Task: estimate the ωB97M-V//ωB97X-D3(BJ) result for the gas-phase dissociation SnH2(OMe)⁻ → SnH(OMe)⁻ + H (remark: not checked against measurements).
Answer: E_diss at 0 K 2.79 eV

Q: What does ωB97M-V//ωB97X-D3(BJ) give for the gas-phase dissociation Mo(NtBu)2(NH2)⁺ → Mo(NtBu)2 + NH2⁺ (remark: not checked against measurements; a ground state's spin is unsure)?
A: The E_diss at 0 K is 8.47 eV.